Simulation summary

CuAu-I ordered InGaAs2 in P-4m2, (100) surface, ending in InAs over GaAs, from the bulk band edges by DFT-HSE06 => electron affinity 4.35 eV
barium nickel vanadate (BaNi<sub>2</sub>V<sub>2</sub>O<sub>8</sub>) in R-3, No. 148, (01-15) face, O-terminated, with 2 O beneath, from the bulk band edges by r²SCAN+U => electron affinity 4.20 eV
silver indium aluminum telluride (AgInAl<sub>4</sub>Te<sub>8</sub>) in C2, No. 5, (001) face, terminated by half a plane of Te, with Te and AgAl beneath, from the bulk band edges by r²SCAN+rVV10 => electron affinity 5.01 eV
O<sub>8</sub>P<sub>2</sub>SrZr(001) slab in P-1, No. 2, terminated by 2 O, with P beneath, from the bulk band edges by DFT-HSE06 => electron affinity 3.11 eV